PaAl3 in R-3m / r2SCAN / formation energy per atom -0.3 eV atom⁻¹